Calculated properties

HSE12 predicts that CdZr3 in Pm-3n, No. 223 has a theoretical VBM–CBM gap of 0.00 eV.
LC-ωPBE gives Cu2NaKTeSe in P3m1, No. 156 ((1+1) SL) a theoretical VBM–CBM gap of 5.60 eV.
HSEsol predicts that ZnMgC3 in P2/c, No. 13 ((2+2) SL) has a theoretical VBM–CBM gap of 1.58 eV.
DFT (LDA) predicts that GaInCr8 in P4/m, No. 83 ((1+1) SL) (remark: not the ground state; doubtful) has a theoretical VBM–CBM gap of 0.00 eV.
HSE12s predicts that a freestanding sheet of zinc metastannate (bilayer, 180° twist, O above subsurface O) has a theoretical VBM–CBM gap of 0.45 eV.
DFT (r2SCAN) predicts that Eu4As2O in I4/mmm, No. 139 has a theoretical VBM–CBM gap of 0.00 eV.
DFT-PBEsol gives CoFeC in P2/m, No. 10 ((1+1) SL) a theoretical VBM–CBM gap of 0.00 eV.
r2SCAN-L gives InPdAu3 in P3m1, No. 156 a theoretical VBM–CBM gap of 0.00 eV.